First-principles data

[PBEsol] Si: the Si(001) surface with 2 C and 1 O added, structure dbc1fb: energy from the start = -1.24 eV
[PBEsol] HfO2: the (−111) surface of monoclinic HfO2 with 1 N, 1 O and 2 H added, structure 99029e: energy from the start = -4.56 eV
[r2SCAN] configuration 418448 of GaN after removal of 1 Ga and incorporation of 1 F, 1 N and 1 Si: energy from the start = -0.48 eV
[r2SCAN] SiO2: α-quartz with 1 F, 2 Ge and 2 O added, and 2 Si removed, in charge state −1, structure 0da244: energy from the start = -1.94 eV